Simulation summary

| Formula | Space group | Theory | Result |
|---|---|---|---|
| HfZrMoTe6 | P3m1 | DFT (LDA) | DOS within ~0.2 eV of EF 0.433 states/eV per atom |
| Cu2AuTe6 | P-31m | DFT-PBEsol | second-order elastic constant C33 109.7 GPa; second-order elastic constant C44 39.50 GPa; νH 0.315; polycrystalline longitudinal sound velocity 3.760 km/s; polycrystalline transverse sound velocity 1.953 km/s; Debye characteristic temperature from elastic data 226.7 K |